DFT results

[transition-state theory on HSE06-D3(BJ)//r2SCAN+rVV10] amorphous Ta2O5 surface with an OH density of 4.7 nm⁻², reaction OH* + EtOH → OEt* + H2O (EtOH = ethanol), surface cell area 1.27 nm², p = 10 Pa (remark: not checked against measurements; one patch of a glass that a learned potential made; the slab has a lower form): Arrhenius-form activation energy for release of the gaseous product from the surface at 250 °C = 0.44 eV, common logarithm of k_des in s⁻¹ for the volatile product at 250 °C = 11.5
[transition-state theory on ωB97M-V//r2SCAN+rVV10] amorphous HfO2 with 6.7 OH per nm², reaction [C2H5O]* + HfCl4 → Cl* + [C2H5O]HfCl3 at a full inhibitor layer of ethanol (bound by EtOH + OH* → C2H5O* + H2O; 5.9 per nm²), less one molecule per cell,, 1.19 nm² cell, gas at 10 Pa (remark: not checked against measurements; in the adsorbed product the ligand only bridges to the surface; one patch of a glass that a learned potential made; the separated products may be too high; with estimated vibrations): Arrhenius-form activation energy for release of the gaseous product from the surface at 250 °C = 1.50 eV, common logarithm of k_des in s⁻¹ for the volatile product at 250 °C = 5.5
[transition-state theory on r2SCAN+rVV10] Cu (111), bare, reaction C5H4N* + H2O → pyridine + OH* at a full inhibitor layer of pyridine (bound by pyridine → C5H4N* + ½ H2; 4.7 per nm²), surface cell area 1.48 nm², p = 10 Pa (remark: this method missed its lab check on layers' densities and losses): Arrhenius-form activation energy for release of the gaseous product from the surface at 250 °C = 0.58 eV, base-10 logarithm of the Arrhenius A factor for release of the gaseous product from the surface, in s⁻¹, at 250 °C = 17.3, common logarithm of k_des in s⁻¹ for the volatile product at 250 °C = 11.7
[transition-state theory on optB88-vdW//r2SCAN+rVV10] a-Si3N4 with 4.3 NH2/nm² and 4.3 NH/nm², reaction N-H* + SiH3Me → N-SiH2Me* + H2 (SiH3Me = methylsilane), surface cell area 1.16 nm², p = 10 Pa (remark: not checked against measurements; its edge-sharing tetrahedra may be unusually reactive; one patch of a glass that a learned potential made; the slab has a lower form): Arrhenius-form activation energy for release of the gaseous product from the surface at 250 °C = 0.02 eV, common logarithm of k_des in s⁻¹ for the volatile product at 250 °C = 12.4
[transition-state theory on optB88-vdW//r2SCAN+rVV10] amorphous SiO2 surface with an OH density of 4.1 nm⁻², reaction [C4H9O3P]H* + Mo(NtBu)2(NMe2)2 → [C4H9O3P]Mo(NtBu)2(NMe2)* + HNMe2 (Mo(NtBu)2(NMe2)2 = bis(tert-butylimido)bis(dimethylamido)molybdenum) at a full inhibitor layer of butylphosphonic acid (bound by BuPO3H2 + OH* → PC4H10O3* + H2O; 3.4 per nm²), less one molecule per cell,, surface cell area 1.45 nm², p = 10 Pa (remark: not checked against measurements; a chelated product may be lower; one patch of a glass that a learned potential made; the slab has a lower form; with estimated vibrations): Arrhenius-form activation energy for release of the gaseous product from the surface at 250 °C = 1.33 eV, common logarithm of k_des in s⁻¹ for the volatile product at 250 °C = 6.7
[transition-state theory on HSE06-D3(BJ)//r2SCAN+rVV10] amorphous TiO2 with 4.1 OH per nm², reaction Ru(dmbd)(CO)3 → Ru(dmbd)(CO)2* + CO (Ru(dmbd)(CO)3 = tricarbonyl(2,3-dimethylbutadiene)ruthenium), 1.46 nm² cell, gas at 10 Pa (remark: not checked against measurements; one patch of a glass that a learned potential made; with estimated vibrations): Arrhenius-form activation energy for release of the gaseous product from the surface at 250 °C = 0.28 eV, common logarithm of k_des in s⁻¹ for the volatile product at 250 °C = 10.7
[transition-state theory on optB88-vdW//r2SCAN+rVV10] amorphous Al2O3 surface with an OH density of 7.2 nm⁻², reaction OH* + PhCOOH → C7H5O2* + H2O (PhCOOH = benzoic acid), surface cell area 1.11 nm², p = 10 Pa (remark: not checked against measurements; one patch of a glass that a learned potential made; other bonds change too; the slab has a lower form; with estimated vibrations): Arrhenius-form activation energy for release of the gaseous product from the surface at 250 °C = 0.39 eV, common logarithm of k_des in s⁻¹ for the volatile product at 250 °C = 12.1